Simulation summary

SiO2 on Si(001) (model 3), regular Si-Si bond with added S (charge 0; 1.5 Å into the Si from the interface; nearest its centre are S at 0.8 Å, Si at 1.8 Å and Si at 1.8 Å) in a stack; PBEsol on HSE06 geometries (remark: atoms' shifts narrowly missed their lab check; one small model of the interface); initial-state Si 2p binding-energy shift caused by the defect (mean over 2 atoms 1.8 Å from the defect's centre) 0.47 eV; initial-state O 1s binding-energy shift caused by the defect (one atom 2.5 Å from the defect's centre) 0.32 eV; initial-state O 1s binding-energy shift caused by the defect (one atom 2.6 Å from the defect's centre, the lower in value of 2 sorts there) 0.06 eV; initial-state O 1s binding-energy shift caused by the defect (one atom 2.6 Å from the defect's centre, the higher in value of 2 sorts there) 0.17 eV; initial-state Si 2p binding-energy shift caused by the defect (one atom 3.3 Å from the defect's centre) 0.04 eV; initial-state Si 2p binding-energy shift caused by the defect (one atom 3.4 Å from the defect's centre) -0.08 eV